First-principles data

According to DD-RSH-CAM, the point defect N$_\text{i}$ in hexagonal lanthanum sesquioxide (remark: the guest may have taken a host atom's site) has a minimum N–La interatomic distance in charge state -3 of 2.66 Å.
At the rev-vdW-DF2//r2SCAN+rVV10 level, the reaction MoCl5 → MoCl4* + Cl* at a full inhibitor layer of acetic acid (bound by AcOH + OH* → C2H3O2* + H2O; 6.7 per nm²), less one molecule per cell, on amorphous HfO$_2$ with 6.7 OH/nm² (cell footprint 1.19 nm²) (remark: not checked against measurements; one patch of a glass that a learned potential made; other bonds change too) shows a reaction energy with the products still adsorbed, referenced to the separated reactants of 0.61 eV.
According to LAK on r2SCAN geometries, InP (F-43m) with 6.25% of the In atoms replaced by Mg (1.2×10²¹ cm⁻³) (neutral dopants in a periodic supercell, lattice constants fixed at the undoped r2SCAN+rVV10 values, without SOC) (remark: not checked against measurements) has a shift of the valence band maximum on doping, referenced to the host atomic cores of 0.055 eV, a remaining spectral weight at the top of the valence band of 98 %, a Mg contribution to the valence band maximum of 0.5 %, a ΔE$_C$ on doping (host-core aligned) of 0.159 eV, a conduction-band-edge spectral weight after doping of 97 % and a fraction of the conduction band edge state on magnesium of 0.5 %.
At the PBEsol + Boltzmann transport with a constant relaxation time level, intermetallic ZrCu [P2$_1$/m] (r²SCAN geometry, a < b < c setting) (remark: the same calculation in r2SCAN missed its lab check on Hall coefficients for a constant mean free path; the lattice has imaginary phonons at 295 K in one or more functionals; the mean Hall coefficient's sign depends on the scattering that is assumed) shows an ordinary Hall effect (OHE) coefficient averaged over orientations at 295 K (weak field, negative for electrons) of -0.849 ×10⁻¹⁰ m³/C.
According to r2SCAN + Boltzmann transport with a constant mean free path, Pu2C3-type dilanthanum tricarbide (r2SCAN-optimized geometry) (remark: not checked against measurements) has a transverse ordinary magnetoresistance Δρ/ρ$_0$ (three-axis mean, B × mean free path = 100 T·nm) of 3.3 %, a transverse ordinary magnetoresistance Δρ/ρ$_0$ (three-axis mean, B × mean free path = 1000 T·nm) of 78 %, an orbital LMR at B × MFP = 100 T nm (mean of three axes) of 1.4 % and an orbital LMR at B × MFP = 1000 T nm (mean of three axes) of 20 %.
At the HSE06 on r2SCAN geometries level, an O atom (bonded to 2 In and 1 Ga; 3.99 Å from the defect) at an O vacancy holding one H (charge -1; as H on metal; the missing O was bonded to 1 In and 2 Ga; nearest metals Ga at 1.4 Å, In at 1.9 Å, Ga at 2.1 Å, In at 3.4 Å and Ga at 3.5 Å) in amorphous In-Ga-Zn oxide (In:Ga:Zn = 1:4:1) (remark: such values missed their lab check; a learned potential made the glass; metals trap two of the electrons, and in HSE06 such forms are almost never as stable as charge +1) shows a C_Q(¹⁷O) of 4.80 MHz.
At the TASK on r2SCAN+rVV10 geometries level, a short-circuited capacitor of tetragonal P4mm PbTiO$_3$(001) with Rh-terminated RhAl(001) electrodes (thickness 17 cation planes, terminated by TiO$_2$, RhAl in the CsCl structure strained to match the ferroelectric, abrupt junctions, single-domain state) (remark: not checked against measurements; the electrode is strained by up to 7.8%; carriers spilled into the film in r2SCAN+rVV10, so barriers and fields reflect a pinned band edge, not the interface) shows a normal component of the electric field within the film (negative if directed against the polarisation) of -4.0 MV/cm.
According to PBEsol on r2SCAN+rVV10 geometries, a polar Pca2_1 Hf$_{0.5}$Zr$_{0.5}$O$_2$(001) slab between the (110) faces of two tungsten electrodes shorted together (8 cation planes thick, ordered alloy, bcc W strained to fit the film, abrupt single-domain model, polarization counted from cubic fluorite, with La in place of all the outermost cations and 1/2 O removed for each outermost cation at its top interface, at the top electrode) (remark: the same calculation in r2SCAN+rVV10 missed its lab check; includes any change in the interface's bonding) has a Δφ$_{Bn}$ on switching P from pointing toward the electrode to pointing away from it of 0.64 eV.
According to ωB97M-V//ωB97X-D3(BJ), gaseous SF3Cl (name: chlorotrifluorosulfur) has a Cl 3p weight in the excess-electron MO of the relaxed anion of 44 %, a S 3p weight in the excess-electron MO of the relaxed anion of 28 %, a F 2p weight in the excess-electron MO of the relaxed anion of 19 %, a S 3s weight in the excess-electron MO of the relaxed anion of 7 % and an RMS radius of the excess-electron orbital in the relaxed anion of 1.8 Å.
According to transition-state theory on r2SCAN+rVV10, butanal adsorbed on bare Ru(0001) (1.01 nm² cell, gas at 10 Pa) has a log10 θ$_{eq}$ of the intact molecule at 250 °C, neglecting reactions of 0.0.
According to LAK on r2SCAN geometries, an O atom (bonded to 3 Ga; 2.79 Å from the defect) (the lower in coupling of 2 such) at interstitial H (charge -1; as H on metal; nearest metals Ga at 1.5 Å, Ga at 2.3 Å, Ga at 3.0 Å, Ga at 3.4 Å and Ga at 3.5 Å) in a-Ga$_2$O$_3$ (remark: such values missed their lab check; a learned potential made the glass; usually not the lowest form at this charge; includes a lasting rearrangement of the glass) has a C_Q(¹⁷O) of 4.64 MHz.
At the r2SCAN level, a free-standing 0.64 nm thick (110) film of intermetallic IrAl [Pm-3m] (thickness: 3 atomic layers, top-side adsorbate: ordered N at 7.9 atoms/nm², temperature: 300 K, transport direction: [001]) (remark: not checked against measurements; the adsorbed layer is unstable against desorbing as molecules) shows a ballistic conductance divided by width (G$_b$/W) of 7.76 G₀/nm, a ballistic conductance per unit area of 0.946 ×10¹⁵ S/m², a ballistic conductance per unit area relative to bulk of 2.93, a ratio of electrical conductivity to that of the bulk for a common constant relaxation time of 2.11 and a fraction of the adsorbate-free film's ballistic conductance along the same lattice direction of 0.885.
At the LAK + Boltzmann transport with a constant mean free path level, silver subfluoride (Ag$_2$F) (r2SCAN-optimized geometry) (remark: not checked against measurements) shows a transverse ordinary magnetoresistance Δρ/ρ$_0$ (three-axis mean, B × mean free path = 100 T·nm) of 0.13 %, a transverse ordinary magnetoresistance Δρ/ρ$_0$ (three-axis mean, B × mean free path = 1000 T·nm) of 11 %, an orbital LMR at B × MFP = 100 T nm (mean of three axes) of 0.029 % and an orbital LMR at B × MFP = 1000 T nm (mean of three axes) of 2.3 %.
At the r2SCAN level, an O atom (bonded to 2 Ga and 1 Zn; 3.93 Å from the defect) at an O vacancy (charge +2; the missing O was bonded to 3 Ga and 1 Zn; nearest metals Ga at 2.1 Å, Zn at 2.3 Å, Ga at 2.4 Å, Ga at 2.4 Å and Ga at 3.1 Å) in amorphous InGaZnO4 of low density (5.53 g/cm³) (remark: not checked against measurements; a learned potential made the glass; without the cell's charged background, about 0.2 eV higher per unit of positive charge; with the core hole its sign may differ) shows an initial-state ΔBE(O 1s) vs. the O mean in the defect-free film of -0.12 eV and an initial-state oxygen 1s core-electron binding energy minus that of the same atom without the defect of 0.48 eV.
At the PBEsol level, randomly placed P atoms on Ti sites in Ti [P63/mmc] (12.0 per 100 lattice sites) (remark: the lattice partly rebuilt itself on relaxing; a cell changed shape, which a film might not allow) shows an atomic RMSD from ideal lattice sites of 0.57 Å and a largest principal strain against the perfect crystal at equal volume (in any cell, uncertain by up to 2 points) of 6.6 %.
At the HSE06 level, the Y$_\text{Al}$–V$_\text{Al}$ center in 2H-aluminium nitride (N↑ − N↓ equivalent to 1 μB at q = -2 and 0 μB at q = -3, higher-lying local minimum at q = -3) (remark: such values missed their lab check) shows a luminescence band width at 0 K for capture of an electron by the defect with charge -2 of 0.50 eV.
At the r2SCAN+rVV10 level, HfCl$_4$ at the CH$_3$-terminated Si(111) surface, one CH$_3$ per topmost Si (non-dissociative adsorption, θ = 0.87 nm⁻²) (remark: not checked against measurements) shows a ΔE$_{ads}$ (negative means binding) of -0.39 eV.
According to DLPNO-CCSD(T)/CBS//B3LYP-D4 plus ωB97M-V/SMD solvation, the conversion of HF and SiH(OH)$_2$(OSiH$_3$) to SiH$_3$(OH) and SiHF(OH)$_2$ in an aqueous medium (1 mol dm⁻³ in pure water, undissociated forms, no explicit solvent) (remark: checked against only a few measurements; the continuum hydrates HF too weakly) has a free energy of reaction ΔG$_r$ (T = 25 °C) of -29.6 kJ/mol.
According to rev-vdW-DF2//r2SCAN+rVV10, the etch step (*N)2(*NH)SiBr + HF(g) + H2O(g) → (*N)2(*NH)SiF + HBr(g) + H2O(g) (HF replacing Br, with H2O as the proton's relay) on β-Si3N4(0001) with 6.0 NH2 and 6.0 NH per nm² (1.50 nm² cell) (remark: not checked against measurements) has an E$_{coads}$ (both molecules before reaction, negative when bound) of -1.14 eV, an energy of the separated products relative to the separated reactants of -0.49 eV, a reaction energy ΔE$_r$ (free reactants to adsorbed products, desorption excluded) of -1.24 eV and an energy required to desorb both gaseous products of 0.75 eV.
At the HSE06 on r2SCAN+rVV10 geometries level, Si_Zn at the 180° (21-30) domain wall in wurtzite ZnO (IDB* structure, kink-kink separation 2.5 cells, kink-mediated wall motion using the existing kinks, defect charge state q = +2, areal density 1/(89 Å²) on the wall) (remark: not checked against measurements; uncorrected for its images' field, which can attract the wall) shows a defect–wall interaction energy, with attraction counted as positive of 0.190 eV and an absolute energy difference between the two domains of 0.001 eV.
According to r2SCAN+rVV10, P_ad on free-standing ML 2H-MoTe$_2$ (remark: not checked against measurements) has a formation energy when neutral (from black P) of 2.86 eV.
At the r2SCAN-D4/SMD//B3LYP-D4 level, the oxidative attack of peracetic acid on the Ge–Si bond of Ge(SiH$_3$)(OH)$_2$–SiH$_3$ (a cluster mimicking SiGe) in aqueous medium (1 M etchant, +3 explicit H2O, multi-step oxidation) (remark: this method missed its lab check; ωB97M-V's barriers for Ge and SiGe are far above those from measured etch rates) shows an overall free-energy barrier ΔG‡ (25 °C, largest climb from the reactants or any earlier minimum) of 67.0 kJ/mol and a base-10 logarithm of the per-bond Eyring rate in s⁻¹ at 25 °C and an etchant concentration of 1 mol L⁻¹ of 1.1.
At the RPBE on r2SCAN+rVV10 geometries level, a wurtzite Al$_{0.67}$Sc$_{0.33}$N(0001) film sandwiched between Ti-terminated TiN(111) electrodes under short-circuit conditions (10 cation layers thick, ordered alloy with minority cations in zigzag chains, rock-salt TiN strained to match the film, abrupt interfaces, single domain) (remark: the same calculation in HSE06 missed its lab check; the electrode is strained by up to 5.6%) shows an E$_C$ − E$_F$ at the interface that the polarisation points away from of 0.61 eV, an n-type Schottky barrier with polarisation pointing towards the interface of 1.62 eV, a depth of the valence-band maximum below the electrode Fermi level (P away from the interface) of 2.43 eV and a hole Schottky barrier height with polarization pointing toward the interface of 1.42 eV.
At the HISS level, oxygen vacancy (V_O) close to the interface between amorphous SiO$_2$ and amorphous InGaZnO$_4$ (model 2) (interface 2, depth 5.7 Å into a-SiO$_2$, 2 silicon neighbors) (remark: one site in one model; not converged with the cell's size; the same calculation in HSE06 missed its lab check) shows an effective U for charge state +1 of -0.55 eV.